Within LAK on r2SCAN geometries, an In atom (bonded to 6 O; to 5 O without the defect; 2.72 Å from the defect) at interstitial H (charge +1; as a hydroxyl; nearest metals Zn at 2.4 Å, Zn at 2.4 Å, In at 2.7 Å, In at 2.7 Å and In at 2.7 Å) in low-density amorphous InGaZnO$_4$ (5.24 g/cm³) (remark: such values missed their lab check, which had only other elements; a learned potential made the glass) is found to have a ¹¹⁵In C_Q of 189 MHz.